DFT results

tetragonal ScW (110) surface (P4/nmm, No. 129), 9.1 Å slab by PBEsol -> density of states within about 0.2 eV of the Fermi level 1.154 states/eV per atom
monoclinic Au₆AgIn₃ (100) surface (P2₁/m, No. 11), 8.2 Å slab by r2SCAN -> density of states within about 0.2 eV of the Fermi level 0.295 states/eV per atom
Sc3SiN, (100) film, about 9 Å thick (on the ordered crystal's own axes), with In for the outermost Sc by PBEsol -> density of states within about 0.2 eV of the Fermi level 0.526 states/eV per atom
tetragonal FePd₂Cu (110) surface (P4/mmm, No. 123), 7.7 Å slab by HSE06 (remark: doubtful: the cells may be in different spin or electronic states, so their differences needn't come from the stated change) -> density of states within about 0.2 eV of the Fermi level 0.318 states/eV per atom, spin polarisation near the Fermi level -23.85 %
rocksalt scandium monoselenide (110) surface (Fm3̄m, No. 225), 3.8 Å slab by HISS -> density of states within about 0.2 eV of the Fermi level 0.628 states/eV per atom
monoclinic lanthanum cobalt manganese oxide (010) surface, 10.8 Å slab by SOGGA -> density of states within about 0.2 eV of the Fermi level 0.478 states/eV per atom, spin polarisation near the Fermi level -96.65 %, largest spin moment on one atom 2.758 μB
tetragonal Zn₂In₃ (P4/mbm, No. 127) by HSE06 -> density of states within about 0.2 eV of the Fermi level 0.357 states/eV per atom
tetragonal V₃CoNi₂ (P4/mmm, No. 123) by OFR2 -> density of states within about 0.2 eV of the Fermi level 0.952 states/eV per atom
CaMg2Cu2 (Cmc21), (110) surface, 8.1 Å film by HSE06 -> density of states within about 0.2 eV of the Fermi level 0.448 states/eV per atom
tetragonal Mg₂Rh (110) surface (I4/mmm, No. 139), 11.2 Å slab by r2SCAN+rVV10 (remark: doubtful) -> density of states within about 0.2 eV of the Fermi level 0.448 states/eV per atom
orthorhombic YbNiGa (001) surface (Pnma, No. 62), 7.3 Å slab by HSEsol (remark: doubtful) -> density of states within about 0.2 eV of the Fermi level 0.485 states/eV per atom
tetragonal ordered MgIn₀.₈Al₀.₂ (110) surface (P4/mmm, No. 123), 6.8 Å slab by r2SCAN -> density of states within about 0.2 eV of the Fermi level 0.449 states/eV per atom